Simulation summary

harmonic transition-state theory on rev-vdW-DF2 predicts that the TiBr4* + AlCl2* ⟶ AlBrCl2* + TiBr3* step at the Al-terminated γ-TiAl (110) slab (remark: this method missed its lab check on barriers) has a log10 of the forward rate constant in s⁻¹ (200 °C, per site at unit coverages) of 8.6, a log10 of the forward rate constant in s⁻¹ (300 °C, per site at unit coverages) of 9.2, a log10 of the forward rate constant in s⁻¹ (400 °C, per site at unit coverages) of 9.7 and a log10 of the backward rate constant in s⁻¹ (300 °C, per site at unit coverages) of 10.5.
r2SCAN+rVV10 gives the reaction O-H* + Hf(NO3)4 → O-Hf(NO3)3* + HNO3 on TiN(111), with a full layer of O in the places of the next N, and H on one O in three (0.93 nm² cell) (remark: not checked against measurements; the gaseous product is hardly bound there) a reaction energy (from the separated reactants to the adsorbed products) of -0.76 eV.
LAK gives C15 Al2Sc [Fd-3m, cubic] (remark: not checked against measurements) a Fermi surface area summed over both spins of 22.1 Å⁻², a mean Fermi velocity of 5.18 ×10⁵ m/s and a density of states at the Fermi level of 0.530 states/(eV atom).
DLPNO-CCSD(T)/CBS//B3LYP-D4 plus ωB97M-V/SMD solvation with no outer waters gives the reaction [Ir(NH3)3(H2O)3]³⁺ + NH3 ⇌ [Ir(NH3)4(H2O)2]³⁺ + H2O in aqueous solution (remark: the same calculation in ωB97M-V/SMD missed its lab check; the method's mean absolute error on like measurements is 9.5 log units) a log10 of the binding constant at 25 °C of 12.6.